DD-PBE0 on HSE06 geometries predicts that S on N's site next to a vacancy of Al in wurtzite AlN in P63mc (charge -1, spin 1/2, about C1 symmetry, nucleus: Al with 4 N at 1.87 to 1.90 Å, 1.87 Å from the atom with the most spin) (remark: the isotropic part lacks core polarization) has an isotropic hyperfine parameter a for ²⁷Al of -29.1 MHz and a ²⁷Al anisotropic hyperfine constant b (A∥ = a + 2b) of 1.32 MHz.
HSE gives Al on Ge's site next to Si on Ge's site in α-quartz GeO2 in P3121 (charge 0, spin 1/2, about C1 symmetry, nucleus: Al with 4 O at 1.70 to 1.87 Å, part of the defect, 1.87 Å from the atom with the most spin) (remark: HSE06, which gave the structure, may spread the hole too far; the isotropic part lacks core polarization) an isotropic hyperfine parameter a for ²⁷Al of -23.6 MHz and a ²⁷Al anisotropic hyperfine constant b (A∥ = a + 2b) of 0.92 MHz.
DD-PBE0 on HSE06 geometries gives nickel incorporated on the aluminum sublattice in corundum (Al$_2$O$_3$) (charge -2, spin 1/2, about C1 symmetry, nucleus: Al with 6 O at 1.81 to 2.07 Å, 2.76 Å from the atom with the most spin) (remark: the isotropic part lacks core polarization) an isotropic hyperfine parameter a for ²⁷Al of -1.69 MHz and a ²⁷Al anisotropic hyperfine constant b (A∥ = a + 2b) of 0.94 MHz.
r2SCAN on HSE06 geometries predicts that a complex of substitutional aluminum and substitutional aluminum in cubic diamond (C) (charge +1, spin 1/2, about Cs symmetry, nucleus: Al with 9 C at 1.78 to 2.13 Å and 1 Al at 2.19 Å, part of the defect, 3.56 Å from the atom with the most spin) (remark: the isotropic part lacks core polarization) has an isotropic hyperfine parameter a for ²⁷Al of -4.13 MHz and a ²⁷Al anisotropic hyperfine constant b (A∥ = a + 2b) of 1.60 MHz.